Compound & Space group & System & Method & Remark & Result \\
\hline
polar orthorhombic HfO$_2$ & Pca2$_1$ & N$_{O}$-Al$_{Hf}$ complex, charge +1, spin 1/2, on the O site with 3 Hf at a mean 2.10 Å, about C1 symmetry, nucleus: Hf with 7 O at 2.05 to 2.27 Å, 3.06 Å from the atom with the most spin & r²SCAN on HSE06 geometries & the electron may be partly the host's own & ∫(ρ↑ − ρ↓) dV over the atom's Voronoi cell 0.009 electrons \\
bare AlN(10-10) & - & band of the symmetric Si-C stretch of CH3 bonded to Si (mixed with the antisymmetric Al-N stretch of N bonded to three Al and Si; the lower in wavenumber of 2 such; one mode per cell) at the reacting site after the step SiMe3(NMe2) → SiMe3* + NMe2*, 0.9 nm² cell & rev-vdW-DF2 & the product may have lower forms & avg. bond length (stretching bonds) 1.879 angstrom \\
cubic NiSi$_2$ & Fm-3m & F randomly substituted for Si, 18% of Si sites, equivalent to 12.1 per 100 total lattice sites, no thermal vibrations, isotropic average & PBEsol + Kubo-Greenwood & the lattice partly rebuilt itself on relaxing; not fully relaxed & residual (zero-temperature) resistivity 192 μΩ-cm; ρ$_{res}$/c (c = defect concentration) 16 μΩ cm per % of sites \\
tetragonal MoSi$_2$ & I4/mmm & isolated 1.17 nm thick (001) slab, atomic layers: 9, termination: Si on Mo (both surfaces), as-cut outer layer spacing: 1.29 Å, adsorbate: N (ordered, top surface), coverage: 9.7 atoms/nm² & r2SCAN & not checked against measurements & nitrogen adsorption energy ΔE$_{ads}$ per adatom (referenced to ½ N$_2$, negative if favorable, without zero-point correction) -0.63 eV \\
W at the Σ3 (111)[1-10] symmetric tilt grain boundary in bcc Mo & - & substituting for Mo 2.9 Å from the boundary plane, one solute atom per 0.69 nm² & r2SCAN & this method missed its lab check & E$_{seg}$ vs. substitutional solute in bulk Mo (E$_{seg}$ < 0: segregation favored) 0.00 eV \\
monoclinic ZrO2 & P21/c & La on Zr's site next to Sc on Zr's site, charge -1, spin 1/2, about C1 symmetry, nucleus: Zr with 7 O at 2.03 to 2.35 Å, 3.84 Å from the atom with the most spin & HSE06 & this charge is never the stable one; the isotropic part lacks core polarization & ⁹¹Zr dipolar hyperfine term T (A∥ = a$_{iso}$ + 2T) -2.39 MHz \\
amorphous Ga-Zn mixed oxide with a molar Ga-to-Zn ratio of 1:2 & - & metal with a share of the trapped electrons at interstitial H (charge -1; with two electrons trapped on metals) & HSE06 ΔSCF on r²SCAN geometries & not checked against measurements; a learned potential made the glass; some sites may ionize in a larger cell; some sites aren't minima in HSE06; most sites include a lasting rearrangement of the glass; most sites are probably less stable than at charge +1 & 1σ spread of the Ga 2p core-level binding-energy shift over 18 sites where that atom is Ga 0.38 eV \\
a single Ru adatom at an A step (with a square microfacet), with Si in every third site of its edge, of Ru(0001) & - & - & transition-state theory on r²SCAN+rVV10 with PBEsol's prefactor & this method missed its lab check on barriers; functionals disagree on its spin; the slab's magnetism may be an artefact; the added element's arrangement is assumed & step-edge diffusion hop rate per path along the lower side of the step at 25 °C 1.5e-07 s⁻¹; step-edge diffusion hop rate per path along the lower side of the step at 100 °C 0.0013 s⁻¹; step-edge diffusion hop rate per path along the lower side of the step at 250 °C 42 s⁻¹; step-edge diffusion hop rate per path along the lower side of the step at 400 °C 13000 s⁻¹ \\
wet-etch step in which HF$_2$⁻(aq) cleaves the Si-Si bond of SiF$_3$-SiF$_3$ (cluster model of Si) & - & 3 additional explicit water molecules, 1 M etchant, associative mechanism & PBE0-D3(BJ)/SMD//B3LYP-D4 & this method missed its lab check & G$_{rel}$ of the reactant complex (RC) at 25 °C, with the infinitely separated reactants set to zero -10.9 kJ mol⁻¹; free energy of intermediate 1 (adduct) at 25 °C with respect to the separated reactants -48.6 kJ mol⁻¹; ΔG‡ of TS2 measured from the separated reactants at 25 °C (Si–F formation with 2 H transfers) -46.5 kJ mol⁻¹; relative free energy at 25 °C of the adduct formed as the second intermediate, with the sum of the isolated reactants set to zero -66.8 kJ mol⁻¹; ΔG$_{TS3}$ relative to the separated reactants, Si-Si cleavage, 25 °C -20.6 kJ mol⁻¹; G(Int3) − G(separated reactants) at 25 °C (Int3: bond cleaved, new group on the centre) -40.1 kJ mol⁻¹ \\
rhombohedral YOF & R-3m & Ni$_{Y}$ & r²SCAN with HSE06 band edges & less sure for a partly filled d or f shell; an unsure finite-size correction; the carriers may be the host's own; a charge may not be stable; the host's gap may be too narrow; this method missed its lab check & (2−/3−) CTL above the VBM 6.22 eV; (2−/3−) CTL below the CBM 0.42 eV \\
CHCHCHCHCH* + O* → CHCHCCHCH* + OH* on Ir(100) & - & - & r²SCAN+rVV10//rev-vdW-DF2 & the same calculation in rev-vdW-DF2 missed its lab check; a lower path, on which other bonds change too, may exist & activation barrier from reactants adsorbed at infinite separation 1.35 eV \\
amorphous In-Zn mixed oxide with a molar In-to-Zn ratio of 1:2 & - & O atom (bonded to 2 In and 3 Zn; 3.29 Å from the defect) at interstitial H (charge -1; as H on metal; nearest metals In at 1.9 Å, In at 2.0 Å, Zn at 2.8 Å, In at 2.9 Å and Zn at 3.1 Å) & HSE06 on r²SCAN geometries & such values missed their lab check; a learned potential made the glass; usually not the lowest form at this charge & ¹⁷O NMR quadrupolar coupling parameter C_Q -2.96 MHz \\